First-principles data

Q: What does r²SCAN give for AlNi (Pm-3m) (uniaxial tension along [100] superimposed on a constant hydrostatic pressure of 4 GPa, other stress components relaxed, stress and strain relative to the hydrostatic state)?
A: The deformation enthalpy at 1% elongation is 0.4 meV/atom, the deformation enthalpy at 2.5% elongation is 2.5 meV/atom, the deformation enthalpy at 5% elongation is 9.0 meV/atom, the deformation enthalpy at 7.5% elongation is 18.5 meV/atom, the deformation enthalpy at 10% elongation is 30.3 meV/atom and the deformation enthalpy at 12.5% elongation is 43.6 meV/atom.

Q: What does r²SCAN give for AsGa (F-43m) ((111)[11-2] shear at a constant hydrostatic pressure of 8 GPa, other stress components relaxed, stress and strain relative to the hydrostatic state)?
A: The enthalpy change on shearing to 1.4% strain at constant pressure is 0.5 meV/atom, the enthalpy change on shearing to 3.5% strain at constant pressure is 3.1 meV/atom, the enthalpy change on shearing to 7% strain at constant pressure is 11.8 meV/atom, the enthalpy change on shearing to 10.5% strain at constant pressure is 25.5 meV/atom, the enthalpy change on shearing to 14% strain at constant pressure is 43.3 meV/atom and the enthalpy change on shearing to 17.5% strain at constant pressure is 64.4 meV/atom.

Task: estimate the r²SCAN result for AlRu (Pm-3m) (uniaxial tension along [100] superimposed on a constant hydrostatic pressure of 4 GPa, other stress components relaxed, stress and strain relative to the hydrostatic state).
Answer: deformation enthalpy at 1% elongation 1.0 meV/atom, deformation enthalpy at 2.5% elongation 6.1 meV/atom, deformation enthalpy at 5% elongation 23.3 meV/atom, deformation enthalpy at 7.5% elongation 50.2 meV/atom, deformation enthalpy at 10% elongation 85.4 meV/atom and deformation enthalpy at 12.5% elongation 127.7 meV/atom

Task: estimate the r²SCAN result for Al (Fm-3m) (under a constant hydrostatic tension of 2 GPa, in tension along [100], other stresses relaxed, stress and strain counted from the hydrostatic state).
Answer: deformation enthalpy at 1% elongation 0.5 meV/atom, deformation enthalpy at 2.5% elongation 2.8 meV/atom, deformation enthalpy at 5% elongation 10.7 meV/atom, deformation enthalpy at 7.5% elongation 23.1 meV/atom, deformation enthalpy at 10% elongation 39.5 meV/atom and deformation enthalpy at 12.5% elongation 59.4 meV/atom

Task: estimate the r²SCAN result for NTa (P-6m2) (structure type WC, [2-1-10] tensile test with a constant 2 GPa equal triaxial tensile prestress, otherwise relaxed, stress and strain zeroed after prestressing).
Answer: deformation enthalpy at 15% elongation 328.6 meV/atom, deformation enthalpy at 17.5% elongation 422.8 meV/atom, deformation enthalpy at 20% elongation 521.7 meV/atom, deformation enthalpy at 22.5% elongation 623.2 meV/atom, deformation enthalpy at 25% elongation 725.1 meV/atom and deformation enthalpy at 27.5% elongation 825.6 meV/atom

Q: What does r²SCAN give for Mo (Im-3m) (uniaxial tension along [111] superimposed on a constant hydrostatic tensile stress of 2 GPa, other stress components relaxed, stress and strain relative to the hydrostatic state) (remark: past the first instability in r2SCAN)?
A: The deformation enthalpy at 22.5% elongation is 384.3 meV/atom, the deformation enthalpy at 25% elongation is 452.0 meV/atom and the deformation enthalpy at 27.5% elongation is 517.9 meV/atom.

Task: estimate the r²SCAN result for InP (F-43m) (under a constant hydrostatic pressure of 8 GPa, in tension along [111], other stresses relaxed, stress and strain counted from the hydrostatic state).
Answer: deformation enthalpy at 1% elongation 0.9 meV/atom, deformation enthalpy at 2.5% elongation 5.6 meV/atom, deformation enthalpy at 5% elongation 22.3 meV/atom, deformation enthalpy at 7.5% elongation 50.2 meV/atom, deformation enthalpy at 10% elongation 89.0 meV/atom and deformation enthalpy at 12.5% elongation 137.8 meV/atom

Task: estimate the r²SCAN result for Ta (Im-3m) (uniaxial tension along [111] superimposed on a constant hydrostatic tensile stress of 2 GPa, other stress components relaxed, stress and strain relative to the hydrostatic state) (remark: the structure may change to another form before the highest stress; past the first instability in r2SCAN).
Answer: deformation enthalpy at 35% elongation 631.6 meV/atom, deformation enthalpy at 37.5% elongation 700.8 meV/atom, deformation enthalpy at 40% elongation 769.3 meV/atom and deformation enthalpy at 42.5% elongation 835.0 meV/atom

Q: What does r²SCAN give for MoSi2 (I4/mmm) (C11b structure, under a constant hydrostatic pressure of 4 GPa, in tension along [001], other stresses relaxed, stress and strain counted from the hydrostatic state)?
A: The deformation enthalpy at 1% elongation is 2.1 meV/atom, the deformation enthalpy at 2.5% elongation is 12.7 meV/atom, the deformation enthalpy at 5% elongation is 47.2 meV/atom, the deformation enthalpy at 7.5% elongation is 98.6 meV/atom and the deformation enthalpy at 10% elongation is 161.9 meV/atom.

Task: estimate the r²SCAN result for WSi2 (I4/mmm) (C11b structure, under a constant hydrostatic pressure of 4 GPa, in tension along [001], other stresses relaxed, stress and strain counted from the hydrostatic state) (remark: past the first instability in r2SCAN).
Answer: deformation enthalpy at 10% elongation 173.7 meV/atom, deformation enthalpy at 12.5% elongation 249.8 meV/atom, deformation enthalpy at 15% elongation 330.6 meV/atom, deformation enthalpy at 17.5% elongation 413.4 meV/atom, deformation enthalpy at 20% elongation 495.9 meV/atom and deformation enthalpy at 22.5% elongation 575.8 meV/atom

Task: estimate the r²SCAN result for Rh (Fm-3m) (uniaxial tension along [111] superimposed on a constant hydrostatic tensile stress of 2 GPa, other stress components relaxed, stress and strain relative to the hydrostatic state) (remark: run without spin, though a magnetic state lies lower at the highest stress; past the first instability in r2SCAN).
Answer: deformation enthalpy at 25% elongation 601.0 meV/atom

Q: What does r²SCAN give for Si (Fd-3m) ((111)[11-2] shear at a constant hydrostatic pressure of 8 GPa, other stress components relaxed, stress and strain relative to the hydrostatic state)?
A: The enthalpy change on shearing to 21% strain at constant pressure is 117.8 meV/atom, the enthalpy change on shearing to 24.5% strain at constant pressure is 149.8 meV/atom, the enthalpy change on shearing to 28% strain at constant pressure is 182.9 meV/atom, the enthalpy change on shearing to 31.5% strain at constant pressure is 216.4 meV/atom and the enthalpy change on shearing to 35% strain at constant pressure is 249.4 meV/atom.

Task: estimate the r²SCAN result for Ge (Fd-3m) (uniaxial tension along [111] superimposed on a constant hydrostatic pressure of 4 GPa, other stress components relaxed, stress and strain relative to the hydrostatic state).
Answer: deformation enthalpy at 15% elongation 207.8 meV/atom, deformation enthalpy at 17.5% elongation 266.3 meV/atom, deformation enthalpy at 20% elongation 326.0 meV/atom, deformation enthalpy at 22.5% elongation 385.4 meV/atom and deformation enthalpy at 25% elongation 442.9 meV/atom

Q: What does r²SCAN give for CoSi2 (Fm-3m) (fluorite-type structure, under a constant hydrostatic pressure of 4 GPa, in shear on (001) along [110], other stresses relaxed, stress and strain counted from the hydrostatic state) (remark: the structure may change to another form before the highest stress; past the first instability in r2SCAN)?
A: The enthalpy change on shearing to 28% strain at constant pressure is 258.4 meV/atom, the enthalpy change on shearing to 31.5% strain at constant pressure is 330.6 meV/atom, the enthalpy change on shearing to 35% strain at constant pressure is 409.5 meV/atom, the enthalpy change on shearing to 38.5% strain at constant pressure is 491.9 meV/atom and the enthalpy change on shearing to 42% strain at constant pressure is 572.9 meV/atom.

Q: What does r²SCAN give for NTi (Fm-3m) (uniaxial tension along [100] superimposed on a constant hydrostatic tensile stress of 2 GPa, other stress components relaxed, stress and strain relative to the hydrostatic state) (remark: past the first instability in r2SCAN)?
A: The deformation enthalpy at 10% elongation is 111.4 meV/atom, the deformation enthalpy at 12.5% elongation is 157.1 meV/atom, the deformation enthalpy at 15% elongation is 203.7 meV/atom and the deformation enthalpy at 17.5% elongation is 249.4 meV/atom.

Task: estimate the r²SCAN result for Ir (Fm-3m) (uniaxial tension along [100] superimposed on a constant hydrostatic tensile stress of 2 GPa, other stress components relaxed, stress and strain relative to the hydrostatic state) (remark: past the first instability in r2SCAN).
Answer: deformation enthalpy at 27.5% elongation 871.2 meV/atom and deformation enthalpy at 30% elongation 968.6 meV/atom

Q: What does r²SCAN give for W (Im-3m) (uniaxial tension along [111] superimposed on a constant hydrostatic pressure of 8 GPa, other stress components relaxed, stress and strain relative to the hydrostatic state)?
A: The deformation enthalpy at 15% elongation is 300.8 meV/atom, the deformation enthalpy at 17.5% elongation is 387.1 meV/atom, the deformation enthalpy at 20% elongation is 479.8 meV/atom, the deformation enthalpy at 22.5% elongation is 577.5 meV/atom, the deformation enthalpy at 25% elongation is 678.0 meV/atom and the deformation enthalpy at 27.5% elongation is 777.7 meV/atom.

Q: What does r²SCAN give for GaN (P6_3mc) (wurtzite phase, tensile loading in the [0001] direction under 4 GPa constant confining pressure, remaining stresses relaxed, stress and strain measured from the hydrostatically compressed state)?
A: The deformation enthalpy at 1% elongation is 1.2 meV/atom, the deformation enthalpy at 2.5% elongation is 8.0 meV/atom, the deformation enthalpy at 5% elongation is 31.8 meV/atom, the deformation enthalpy at 7.5% elongation is 70.3 meV/atom, the deformation enthalpy at 10% elongation is 121.2 meV/atom and the deformation enthalpy at 12.5% elongation is 181.9 meV/atom.

Task: estimate the r²SCAN result for C (Fd-3m) (uniaxial tension along [100] superimposed on a constant hydrostatic pressure of 4 GPa, other stress components relaxed, stress and strain relative to the hydrostatic state).
Answer: deformation enthalpy at 15% elongation 388.1 meV/atom, deformation enthalpy at 17.5% elongation 516.8 meV/atom, deformation enthalpy at 20% elongation 659.9 meV/atom, deformation enthalpy at 22.5% elongation 815.9 meV/atom, deformation enthalpy at 25% elongation 983.2 meV/atom and deformation enthalpy at 27.5% elongation 1160.4 meV/atom

Task: estimate the r²SCAN result for Cu (Fm-3m) (under a constant hydrostatic tension of 2 GPa, in shear on (111) along [11-2], other stresses relaxed, stress and strain counted from the hydrostatic state).
Answer: enthalpy change on shearing to 13.1% strain at constant pressure 14.9 meV/atom, enthalpy change on shearing to 14% strain at constant pressure 16.4 meV/atom, enthalpy change on shearing to 15.8% strain at constant pressure 19.3 meV/atom and enthalpy change on shearing to 17.5% strain at constant pressure 21.9 meV/atom